Calculated properties

At the r²SCAN level, a (221)-oriented surface of In₃N₄Zn [P4̄3m, no. 215] shows a surface energy γ of 1.4 J m⁻².

According to r²SCAN, a (211)-oriented surface of B₂Hf₂Tc [P4/mbm, no. 127] has a surface energy γ of 3.1 J m⁻².

According to r²SCAN, a (100)-oriented surface of spinel Cr₂CuTe₄ has a surface energy γ of 0.6 J m⁻².

According to r²SCAN, a (0001)-oriented surface of GdO₆Ta₃ [P6₃22, no. 182] (remark: may be polar) has a surface energy γ of 1.9 J m⁻².